Computed values

At the hybrid DFT (HSE06) level, Pb at the Al position (Pb(Al)) in scandium indium aluminum nitride (Sc4InAlN6) [P2/m] (1 of 4 replaced) shows a calculated maximum gap around the Fermi energy of 1.824 eV and a calculated occupied-unoccupied gap of 0.000 eV.

At the hybrid DFT (HSE06) level, a neutral Hf-site vacancy (V(Hf)) in hafnium ruthenium iron carbide (HfRu2FeC) [P4/mmm] (30-atom cell, chemical potentials of the pure elements) (remark: doubtful: it includes the strain energy of another functional's geometry) shows a formation energy of 0.10 eV.